Task: estimate the DFT (r2SCAN) result for an Y3RuO7(011) slab in C2221.
Answer: VBM depth below vacuum 5.53 eV